Relaxed structures from a DFT study of Sn on Al's site in ScAl7N8 (Cm)

They can include metastable forms and reference structures, such as a clean host or a free molecule. Learned potentials proposed many of the starting structures, and made any amorphous part.

A periodic cell (Al27N32Sc4Sn, charge -1), relaxed in r2SCAN with forces of up to 0.12 eV/Å left:
64
Lattice="-5.0116 6.3218 5.4805 5.0116 6.3218 -5.4805 -5.0257 6.3218 -5.484" pbc="T T T"
Al 0.035 11.032 -8.155
N -0.65 9.457 -7.406
Al -2.526 9.477 -7.324
Al -2.459 12.642 -7.304
N -0.547 12.642 -7.293
Al -2.525 15.807 -7.324
Sc -0.015 9.419 -5.464
N 2.069 9.443 -5.461
Al -4.965 9.474 -5.476
N -3.047 9.496 -5.482
N -2.97 12.642 -5.482
Al -4.964 15.81 -5.475
N -3.046 15.788 -5.482
N 2.627 6.32 -5.427
Sc -5.045 12.642 -5.423
N -5.62 10.916 -4.558
Al -2.471 11.073 -4.552
Al -2.471 14.211 -4.552
N -5.621 14.368 -4.557
Al -2.589 7.894 -4.511
Al 2.682 7.933 -4.504
N -0.594 11.139 -4.538
N -5.476 8.046 -4.434
N -5.476 17.238 -4.433
N -0.749 7.925 -4.332
Al -5.023 11.036 -2.802
Al 0.017 11.058 -2.778
Al -5.023 14.248 -2.801
N -3.094 4.725 -2.656
Al 0.018 4.739 -2.671
N 1.939 4.756 -2.728
Al -4.976 7.929 -2.675
N -3.094 7.916 -2.655
Al 0.018 7.902 -2.671
N 1.939 7.884 -2.728
N -3.088 11.059 -2.732
N -3.088 14.226 -2.733
N -5.786 12.641 -2.267
N -0.559 12.642 -2.039
N -0.609 6.32 -1.886
N -5.661 9.505 -1.926
Al -7.588 12.642 -1.916
Al -2.446 3.139 -1.805
N -0.536 3.127 -1.804
Al -2.498 6.32 -1.81
Al -2.446 9.502 -1.805
N -0.535 9.514 -1.803
Al -2.436 12.642 -1.841
Sn -5.005 12.644 -0.077
Al -4.986 6.32 0.025
N -3.034 6.32 0.037
Sc -5.026 9.542 0.017
N -2.943 9.519 0.02
N -7.989 12.642 -0.034
Sc -0.142 12.642 -0.01
Al -2.465 4.708 0.941
N -5.605 7.823 0.942
Al -2.466 7.933 0.941
Al -2.329 11.029 0.977
Al -7.599 11.068 0.969
N -5.759 11.039 1.146
N -3.123 4.699 2.722
Al -4.995 7.904 2.703
N -3.123 7.941 2.723
